Simulation summary

clean ruthenium (0001) surface, RuO4 adsorbed on a full inhibitor layer of methanethiol (bound by MeSH → CH3S* + ½ H2; 6.3 per nm²), 1.57 nm² cell
functional: rev-vdW-DF2//r²SCAN+rVV10
remark: not checked against measurements; the adsorbed precursor is ionized, so this holds only at about one per cell
molecular adsorption energy, E(surface + molecule) − E(surface) − E(molecule): -1.27 eV